amorphous HfO2 with 6.7 OH per nm², surface Hf atom (bonded to 6 O, and to N of the adsorbate; 1.5 Å below the adsorbate-free surface's top heavy atom) beside reacted Al(NMe2)3 (turned into C6H19AlN3 (with H from the slab, on Hf and O)), coverage 0.84 per nm² by PBEsol ΔSCF on r2SCAN+rVV10 geometries (remark: its lab check passed, but had no case like this; one small patch, and a learned potential made the glass; other products may be lower; less sure for a transition metal in a compound) => binding energy offset of the hafnium 4f7/2 photoemission peak from the substrate's own peak 0.52 eV